formula  symmetry  case  method  remark  result
HfNiP2  P4/nmm  nickel-site aluminum, substitution level 1/8  r2SCAN  doubtful  substitution energy 0.66 eV
InK2O4Tl  P2/m  neutral thallium vacancy, 32-site supercell  r2SCAN  -  average outward movement of the atoms coordinating the defect site 0.218 Å; maximum atomic displacement in the host lattice 0.226 Å
HHfN  F-43m  (110) surface plane, 8.7 Å thin film  TASK  -  CBM depth below vacuum 1.71 eV
NbPt2  I4/mmm  (110) surface plane, 7.2 Å thin film  vdW-DF-cx  -  calculated VBM–CBM gap 0.00 eV
PbSe5Sn4  C2/m  (100) surface plane, 6.1 Å thin film  PBEsol  doubtful: the cells may differ in a second way, such as a distortion that only some of them made, so their differences needn't come from the stated change  surface energy σ 0.44 J m-2
AlSn2Y  P4/mmm  -  r²SCAN+D3(BJ)  -  density of states N(E) averaged over approximately EF ± 0.4 eV 0.430 states/eV per atom
Au5Ag2  P-1  neutral Ag vacancy, 28-atom cell  r2SCAN  -  density of states N(E) averaged over approximately EF ± 0.4 eV 0.261 states/eV per atom
Ga7Hf  Fm-3m  -  WC  -  density of states N(E) averaged over approximately EF ± 0.4 eV 0.465 states/eV per atom
Sc4InN5  R-3m  -  r2SCAN  -  a-axis lattice constant 3.219 Å; length of lattice vector c 39.15 Å
AlCa4Zn2  R-3m  aluminum-site mercury, substitution level 1/4  PET-OMAD-S (machine-learned potential)  -  substitution energy -0.72 eV
PuIn  P4/mmm  (101) surface, 10.5 Å film  PBEsol+SOC  -  density of states N(E) averaged over approximately EF ± 0.2 eV 2.511 states/eV per atom
In3Mg2  R-3m  (0001) surface plane, 12.2 Å thin film  HISS  doubtful: it includes the strain energy of another functional's geometry  surface energy σ 0.60 J m-2
LaNi9In2  P4/mbm  (100) surface, 4.1 Å film  HSE06  doubtful  work function 4.22 eV
O3SnSr  C2221  neutral strontium vacancy (5-fold site), 40-site supercell  DD-r²SCANH  -  calculated HOMO-LUMO energy gap ΔEHL 3.606 eV; total magnetization of the cell 2 Bohr magnetons; highest spin magnetic moment among all atomic sites 0.595 Bohr magnetons
Al2CoPd6  Fmmm  -  PBEsol+DMFT  -  calculated VBM–CBM gap 0.00 eV
Sc5SnTe5  C2/m  (100) surface plane, 6.1 Å thin film  r²SCAN+SOC  -  density of states N(E) averaged over approximately EF ± 0.2 eV 0.453 states/eV per atom
LaPtGa2  Cmcm  (001) surface, 8.6 Å film  PBEsol  -  surface energy σ 1.32 J m-2
AlAs3BGa  Cm  (010) surface plane, 9.4 Å thin film  r²SCAN+rVV10  -  ionisation energy 5.31 eV
Bi2S3  P-1  neutral Bi vacancy (site 3 of 3), 30-atom cell, S-rich  HSE06  doubtful: it includes the strain energy of another functional's geometry  formation enthalpy 2.05 eV
BaH4O2I2  C2/c  Te substituting for I, 1 in 8  MACE-MPA-0+D3(BJ) (machine-learned potential)  -  substitution energy 2.42 eV
AgCl6Cs2Pb  I4/m  neutral silver-on-chlorine antisite, 40-site supercell  r2SCAN  -  average outward movement of the atoms coordinating the defect site 0.921 Å; maximum atomic displacement in the host lattice 2.623 Å
Ag2In3  C2/m  (100) surface plane, 9.0 Å thin film  TM  doubtful: it includes the strain energy of another functional's geometry  surface energy σ 0.66 J m-2
perovskite F3KV  Pm-3m  potassium-site strontium, substitution level 1/8  r2SCAN  not the ground state  a-axis lattice constant 4.148 Å; average nearest-neighbor distance at the 12-coordinate dopant site 2.758 Å; relative change in volume per atom 1.549 %
Ga3MgNi4  R-3m  -  HSE06  -  density of states N(E) averaged over approximately EF ± 0.2 eV 0.281 states/eV per atom